At the r2SCAN meta-GGA level, Mo2Co5Ni (Amm2) shows a magnetic moment of 0.43 μB/atom.
At the r2SCAN meta-GGA level, monoclinic BaCoSeSO₈ (Cm) (up-up-down spin configuration) shows a magnetic moment of 0.08 μB/atom.
According to HSE06 hybrid DFT, rhombohedral Eu₃SnSeTe₃ (R3m) has a magnetic moment of 2.62 μB/atom.
At the WC level, orthorhombic RuCoAl (Cmcm) shows a magnetic moment of 0.62 μB/atom.
At the r²SCAN-L level, orthorhombic ScNiNO (Pmmm) shows a magnetic moment of 0.00 μB/atom.
At the GAM level, orthorhombic Lu₂NiO₄ (Fmmm) shows a magnetic moment of 0.00 μB/atom.
According to DFT-LDA, Y2ScTiO6 (R-3) has a magnetic moment of 0.10 μB/atom.
According to vdW-DF2, mu-Nb₆Co₇ (R-3m) (+2% [0001] uniaxial strain) has a magnetic moment of 0.00 μB/atom.
According to SOGGA, orthorhombic NiPtAgCuTi₄ (Pmm2) has a magnetic moment of 0.04 μB/atom.
At the r2SCAN meta-GGA level, triclinic Mg₂ZnCoF₈ (P-1) ([100]–[001] shear strain: +2.25%) shows a magnetic moment of 0.25 μB/atom.
At the optB86b-vdW+SOC level, tetragonal CuNi₂In (I-4m2) (at the lattice parameters of PtNi₂In) shows a magnetic moment of 0.00 μB/atom.
According to vdW-DF-cx, cubic TiFe₄Ir (F-43m) (-1.2% [001] uniaxial strain) has a magnetic moment of 1.10 μB/atom.